| formula | case | theory | remark | result |
|---|---|---|---|---|
| interstitial-type O defect near the boundary of non-crystalline HfO2 on non-crystalline InGa3Zn2O8 | 6.3 Å into the amorphous InGa3Zn2O8 from interface 1, bonded to 1 Ga + 1 O at charge +1, bonded to 1 Ga + 1 In + 2 Zn at charge -2 | HSE06 | one site in one model; the glass itself may hold the carrier; not converged with the cell's size; this method missed its lab check | ε(0/-2) − E_VBM, a-InGa3Zn2O8 2.16 eV; (0/-2) charge transition level below the CBM of amorphous InGa3Zn2O8 0.71 eV; ε(0/-2) − E_VBM, a-HfO2 1.78 eV; (0/-2) charge transition level below the CBM of amorphous HfO2 3.77 eV |
| N on O's site near the interface of amorphous Al2O3 on amorphous InGa3Zn2O8 | 2.5 Å into the amorphous InGa3Zn2O8 from interface 1 | TASK | one site in one model; a metastable level in HSE06; includes a wider rearrangement of the stack; an unsure charge correction; the same calculation in HSE06 missed its lab check | ε(+3/+2) − E_VBM, a-InGa3Zn2O8 1.44 eV; ε(+2/+1) − E_VBM, a-InGa3Zn2O8 1.59 eV |